Calculated properties

compound  space group  system  method  remark  lowest plasmon energy (best-conducting or mean polarization) [eV]
MnHoGe  Pnma  -  r2SCAN, for the best-conducting or the mean polarisation  above a zero of ε1 at 0.23 eV that is too damped to count  15.62
AlCoFe₆  R3̄m  -  r2SCAN, for the best-conducting or the mean polarisation  above a zero of ε1 at 6.55 eV that is too damped to count  16.95
Bi₂RhCa  P4/nmm  wavelength: 633, thickness: 10  PBEsol, for the best-conducting or the mean polarisation  above a zero of ε1 at 3.99 eV that is too damped to count  13.49
La₃TeS₂  P3̄m1  -  r2SCAN+rVV10, for the best-conducting or the mean polarisation  above a zero of ε1 at 2.15 eV that is too damped to count  11.48
PbRu₂Th₂  Cmmm  -  r2SCAN, for the best-conducting or the mean polarisation  above a zero of ε1 at 1.36 eV that is too damped to count  13.40
HfGeS  P4/nmm  -  r2SCAN+rVV10, for the best-conducting or the mean polarisation  above a zero of ε1 at 1.19 eV that is too damped to count  20.08
HgNb6Te8  P-3  -  r2SCAN+rVV10, for the best-conducting or the mean polarisation  above a zero of ε1 at 0.68 eV that is too damped to count  18.60
Ti₂MgN₃  Immm  -  r2SCAN, for the best-conducting or the mean polarisation  above a zero of ε1 at 1.79 eV that is too damped to count  10.88
CuV2Te4  Pm  -  r2SCAN, for the best-conducting or the mean polarisation  above a zero of ε1 at 0.80 eV that is too damped to count  17.22
Sn₄Mn  I4/mmm  -  r2SCAN+rVV10, for the best-conducting or the mean polarisation  -  13.89
La2NiZn  P21/m  -  r2SCAN+rVV10, for the best-conducting or the mean polarisation  -  11.83
Pd₁₂W  Im3̄  -  r2SCAN, for the best-conducting or the mean polarisation  above a zero of ε1 at 1.54 eV that is too damped to count  9.47
Al₂Mn₃B₂  P2/m  wavelength: 532, thickness: 10  r2SCAN, for the best-conducting or the mean polarisation  above a zero of ε1 at 2.18 eV that is too damped to count  20.98
WNbTa  Fmm2  -  r2SCAN, for the best-conducting or the mean polarisation  above a zero of ε1 at 2.45 eV that is too damped to count  23.34
MnP-type PtGe  Pnma  wavelength: 1064, thickness: 10  r2SCAN, for the best-conducting or the mean polarisation  above a zero of ε1 at 1.43 eV that is too damped to count  19.09
Li6CuIn12  R-3  -  r2SCAN+rVV10, for the best-conducting or the mean polarisation  -  11.40
TiNiP2  Pnma  -  r2SCAN, for the best-conducting or the mean polarisation  above a zero of ε1 at 1.31 eV that is too damped to count  21.52
L21 AlMnPd₂  -  -  r2SCAN, for the best-conducting or the mean polarisation  above a zero of ε1 at 3.20 eV that is too damped to count  15.34
NiGeSb  P2₁/c  -  r2SCAN+rVV10, for the best-conducting or the mean polarisation  above a zero of ε1 at 0.36 eV that is too damped to count  17.49
FeCo2  I4/mmm  -  r2SCAN, for the best-conducting or the mean polarisation  above a zero of ε1 at 2.21 eV that is too damped to count  8.75
NiMnP  Pnma  -  r2SCAN, for the best-conducting or the mean polarisation  above a zero of ε1 at 0.93 eV that is too damped to count  20.96
Co₂LaB₂  I4/mmm  -  r2SCAN, for the best-conducting or the mean polarisation  above a zero of ε1 at 0.83 eV that is too damped to count  13.92
Cu₇Ca₂  R3̄m  -  r2SCAN, for the best-conducting or the mean polarisation  -  8.26
NiNb₄Si  P4/mcc  -  r2SCAN, for the best-conducting or the mean polarisation  above a zero of ε1 at 0.63 eV that is too damped to count  19.63